Simulation summary

Formula	Space group	System	Theory	Remark	Result	experiment
Hf2SnGeO8	Immm	-	TPSS	-	computed bandgap energy 2.3 eV	-
FeCoNi	#156	(11-20) facet, 4.9-Å-thick slab	DFT-LDA	-	net spin moment 1.7 μ_B/atom	-
LaCoSi	#129	(100) facet, 4.1-Å-thick slab	GGA-PBE	-	CBM depth below vacuum 3.0 eV	-
ScCuTe2	#156	(11-20) facet, 6.3-Å-thick slab	GGA-PBE	-	ionization potential (IP) 4.9 eV	-
SnSi3	#115	Sn-site Ga (GaSn), on 1 of 8 sublattice sites	DFT-LDA	doubtful: it includes the strain energy of another functional's geometry	ΔE_sub -0.1 eV	-
rock-salt LaSb	#225	-	GGA-PBE	-	lattice parameter a 6.546 angstrom; calculated density 6.173 g cm⁻³; average nearest-neighbor distance 3.273 angstrom; minimum distance between any two atoms 3.273 angstrom	a = 6.49 Å (rock salt)
TiAs	#194	neutral Ti-site vacancy (VTi), simulation box of 32 atoms	GGA-PBEsol	-	mean density of states in a window of roughly ±0.4 eV centred on EF 0.543 states/eV per atom	-
SrSnP	P4/nmm	(100) surface, 4.3 Å film	SevenNet-l3i5 (machine-learned potential)	-	E_surf 0.5 J/m²	-
YNbO4	#13	neutral Y on the Nb site (YNb), 24-atom supercell, referenced to the pure elements	GGA-PBEsol	-	energy of formation 3.8 eV	-
Sc2InAlN4	#12	(010) facet, 7.9-Å-thick slab	GGA-PBE	-	E_surf 2.1 J/m²	-
In5Sn	R32	neutral In vacancy (next to 10 In and 2 Sn), under +2% of biaxial strain in the (0001) plane, 24-atom cell	r²SCAN	-	mean density of states in a window of roughly ±0.4 eV centred on EF 0.493 states/eV per atom	-
InAlS3	#148	(10-10) facet, 7.3-Å-thick slab	GGA-PBE	-	average nearest-neighbor distance 2.322 angstrom; slab thickness between the outermost nuclei 7.621 angstrom; minimum distance between any two atoms 2.208 angstrom	-
Al2GaP2As	#44	(010) facet, 3.9-Å-thick slab	PBE0@PBE	-	computed bandgap energy 3.3 eV	-
GeSi5N8	#6	-	PET-OMAD-S (machine-learned potential)	-	atomic volume 11 Å^3/atom	-
TiTa2NbAl12	#47	neutral Al-site vacancy (VAl) (site 1 of 6), 32-atom supercell, referenced to the pure elements	GGA-PBE	-	energy of formation 2.2 eV	-
Cd6S5Te	#156	-	HSE06+D3(BJ)	-	computed max. energy gap near EF 0.686 eV; computed electronic gap between occupied and empty levels 0.686 eV	-